[r²SCAN] tetragonal Zn3Pt (space group #139): electronic density of states near the Fermi level (within about 0.2 eV) = 0.269 states/eV per atom
[HSEsol+SOC] PtAg (space group Pmmn), (010) surface, 7.1 Å film: electronic density of states near the Fermi level (within about 0.2 eV) = 0.447 states/eV per atom